Simulation summary

| Compound | Theory | Remark | Work of separation (WoS) [J m⁻²] |
|---|---|---|---|
| SrMg(110) on SrF2(111), fit 4 | r2SCAN+rVV10 | this method failed a lab check: work of separation | 0.416 |